AlAs in F-43m, Be_Al substitutional defect in the Al core of a 60° full dislocation, Burgers vector 1/2⟨110⟩, line along ⟨110⟩, glide plane (111), core structure: glide set, with a 5/7 ring and a single period, one defect per 16.1 Å of line
functional: DFT (r2SCAN)
Be nearest-neighbour distance at the dislocation core (q = -1): 2.16 Å
Löwdin charge on Be at the dislocation core in charge state -1: 1.33 e
distance of the lowest-energy site from the dislocation core centre, charge state -1: 1.1 Å
percentage excess in Voronoi volume, in the pristine core, at its preferred site in charge state -1: 18.6 %

extra Be atom in organosilicate glass (SiCOH) with CH₂ as a quarter of its bridges, charge 0 e, most stable site in each amorphous cell, cell-averaged
functional: DFT (r2SCAN)
remark: this method missed its lab check; the glass is a bond-switching model
NN distance around Be: 1.37 Å

SiC in F-43m, Be on Si's site at the C core of the 90° Shockley partial, Burgers vector 1/6⟨112⟩, line along ⟨110⟩, glide plane (111), core structure: glide set, with the double-period reconstruction, one defect per 12.3 Å of line
functional: DFT (r2SCAN)
d_NN(Be), bulk, q = -1: 1.83 Å
Löwdin atomic charge on Be in the bulk (q = -1): 1.49 e
Hirshfeld moment on the Be atom in the bulk crystal (q = -1): 0.05 μB